compound & symmetry & method & shear modulus [GPa] & Young's modulus [GPa] & experimental value \\
\hline
Nb4RuPt3 & I4/mmm & r²SCAN & 107 & 281 & - \\
BaCu5Si3 & Cmcm, #63 & r²SCAN & 52 & 133 & - \\
LiGdOSe & P4/nmm, #129 & r²SCAN & 40 & 102 & - \\
Cu4WO5 & I-4, #82 & r2SCAN+U+rVV10 & 13 & 35 & - \\
GaO & Aea2 & r²SCAN & 49 & 126 & - \\
CeNi3 & P6_3/mmc, #194 & r2SCAN+rVV10 & 40 & 110 & - \\
K2Zn21Se22 & P-4m2, #115 & r2SCAN+rVV10 & 28 & 72 & - \\
WTe2 & R3m, #160 & r2SCAN+D4 & 27 & 65 & WTe2 (Pmn21): Young's modulus = 149.1 GPa (monolayer) \\
CaCu3Al2 & P6/mmm, #191 & r²SCAN & 54 & 136 & - \\
Zn5O4F2 & Cm, #8 & r²SCAN & 18 & 49 & - \\
RaWS4 & I4_1/acd, #142 & r²SCAN & 4 & 11 & - \\
Ba2InAs2F & P4_2/mcm, #132 & r2SCAN+rVV10 & 20 & 53 & - \\
RhSbSe & P2_13, #198 & r2SCAN+rVV10 & 77 & 193 & - \\
TaGe & P2_13, #198 & r²SCAN & 99 & 253 & - \\
tetragonal inverse spinel Zn2GeO4 & - & r2SCAN+rVV10 & 78 & 205 & - \\
CaMgSe2 & Fd-3m & r2SCAN+rVV10 & 39 & 96 & - \\
Cu3Ga2IrO6 & P6_3/mcm, #193 & r²SCAN & 58 & 157 & - \\
YAg3 & I4/mmm, #139 & r²SCAN & 21 & 58 & - \\
MgCdAs4 & F222, #22 & r²SCAN & 21 & 54 & - \\
ZrTi3N4 & Pm-3m, #221 & r²SCAN & 183 & 452 & - \\
Y8Ir3Pd21 & Fm-3m, #225 & r²SCAN & 62 & 162 & - \\
In4Se3S3 & P3m1, #156 & r2SCAN+rVV10 & 17 & 45 & - \\
Cs2MgBeAs2 & Ibam, #72 & r2SCAN+rVV10 & 20 & 47 & - \\
BiAsS3 & P2_1/c, #14 & r2SCAN+D4 & 16 & 38 & - \\
KGa3O5 & Pna2_1, #33 & r²SCAN & 33 & 85 & - \\
Ag2MgGeO4 & I-4, #82 & r²SCAN & 12 & 35 & - \\
Nb5Si2S4 & I4/mcm, #140 & r²SCAN & 26 & 66 & - \\
Ti4Hg2AlN2 & R3m, #160 & r²SCAN & 78 & 197 & - \\
BaLa2Al2TiO9 & P3c1, #158 & r²SCAN & 119 & 295 & - \\
SrPb4Bi5Cu5O10Se5 & P4/n, #85 & r²SCAN & 21 & 53 & - \\
Y2ScS4 & I4/mmm, #139 & r²SCAN & 50 & 124 & - \\
La4Si2PO8Cl & P2_1/m, #11 & r²SCAN & 48 & 118 & - \\